Calculated properties

[SevenNet-l3i5 (machine-learned potential)] C1 Ge4 Si1 [#8] (remark: doubtful: it relaxed to a cell whose proportions differ from the given one's by over 8%): shear modulus (Hill average) = 24.95 GPa, Young's modulus (Hill average) = 66.74 GPa, highest zone-centre vibration of the computed cell = 515.3 cm⁻¹, energy of mixing from Si5C and Ge5C in the Imm2 structure = 46.39 meV/atom, Poisson's ratio (Hill average) = 0.337, Vickers hardness (empirical estimate) = 3.768 GPa
[MACE-MPA-0 (machine-learned potential)] Ag1 Au1 V10 [#12]: shear modulus (Hill average) = 52.91 GPa, Young's modulus (Hill average) = 142.4 GPa, Poisson's ratio (Hill average) = 0.346, longitudinal speed of sound in a polycrystal = 5.300 km/s, transverse speed of sound in a polycrystal = 2.575 km/s, elastic Debye temperature = 356.4 K
[MACE-MPA-0 (machine-learned potential)] Al2 Ga4 N3 P3 [#21]: shear modulus (Hill average) = 41.81 GPa, Young's modulus (Hill average) = 109.1 GPa, Poisson's ratio (Hill average) = 0.305, Vickers hardness (empirical estimate) = 6.314 GPa, longitudinal speed of sound in a polycrystal = 5.992 km/s, transverse speed of sound in a polycrystal = 3.174 km/s
[SevenNet-l3i5 (machine-learned potential)] Cd1 H6 Na1 Sc1 [#174]: shear modulus (Hill average) = 19.39 GPa, Young's modulus (Hill average) = 50.79 GPa, Poisson's ratio (Hill average) = 0.310, longitudinal speed of sound in a polycrystal = 4.681 km/s, transverse speed of sound in a polycrystal = 2.457 km/s, elastic Debye temperature = 371.1 K